Calculated properties

Mo(110)(2×1)-O at half-monolayer coverage, threefold-hollow sites, recoil ejection of Mo from the surface, θ = 0° kick along the outward normal to Mo, 11.75 eV, anchored by 10 Mo-Mo and 2 Mo-O bonds, 1.12 Å below the highest atom, 1.12 nm² cell, 0 K, single trajectory by r2SCAN molecular dynamics → E<sub>kin</sub>,⊥ of the Mo atom at 104.78 fs 2.09 eV, E<sub>kin</sub>,⊥ of the Mo atom at 131.78 fs 1.42 eV, E<sub>kin</sub>,⊥ of the Mo atom at 164.77 fs 0.92 eV, E<sub>kin</sub>,⊥ of the Mo atom at 203.77 fs 0.76 eV
tungsten carbide [P-6m2], Ge atom occupying a C lattice site (Ge<sub>C</sub>), element-rich limits at μ<sub>i</sub> = μ<sub>i</sub>(pure element) or where a vacancy formation energy reaches zero, other compounds neglected by RPBE on r2SCAN geometries (remark: not checked against measurements) → Ge impurity formation energy in the W-rich limit, referenced to bulk Ge 4.31 eV, Ge impurity formation energy in the C-rich limit, referenced to bulk Ge 4.72 eV
a-Hf<sub>2</sub>Si<sub>2</sub>O<sub>5</sub>N<sub>2</sub>, one triplet O2 molecule, at one cell's bottleneck, in a ring of 2 Hf, 4 Si, 2 N and 4 O atoms, centred 1.84 Å from the nearest atom of the undisturbed glass, closest contact O to O 2.32 Å by PBE0-D3(BJ) on r2SCAN+rVV10 geometries (remark: not checked against measurements; a learned potential made the glass; the search can miss sites where the gas takes an electron or reacts; for the intact gas, which may also react with the glass) → permeation activation energy E<sub>P</sub> (maximum along the most favorable pathway through the glass, measured from the free gas) 2.70 eV
a single Cr adatom on Mg(0001) by r2SCAN+rVV10 (remark: this method missed its lab check on metal adatoms) → adatom binding energy relative to the free atom (negative = bound) -1.595 eV